First-principles data

Compound	Symmetry	System	Functional	Longest In–X distance (X = first-shell neighbor) [angstrom]	εzz (z normal to the (001) plane) [%]
NaInAs	C2/m	+1% biaxial strain in the (001) plane	DFT-PBEsol	2.880	-1.404